Calculated properties

Task: estimate the HSE06, without spin-orbit coupling result for ScAlN₂ (Pna2₁).
Answer: calculated photodiode band gap 4.30 eV